DD-PBE0 on HSE06 geometries gives the Zr-Ba pair (Zr_Hf–Ba_Hf) in m-hafnium(IV) oxide (charge -1, spin 1/2, about C1 symmetry, nucleus: Ba with 8 O at 2.38 to 3.28 Å, part of the defect, 4.43 Å from the atom with the most spin) (remark: this charge is never the stable one) a Ba-137 NQCC of -118 MHz and a N↑ − N↓ in the atom's Voronoi cell of 0.023 electrons.